First-principles data

Formula, Symmetry, Theory, Remark, Energy relative to the composition-weighted average of In2Ga3AlP6 and In2Ga3AlAs6 in their Cm forms [meV per atom]
In2Ga3AlAs5P, Cm, rSCAN, doubtful: it includes the strain energy of another functional's geometry, 7.904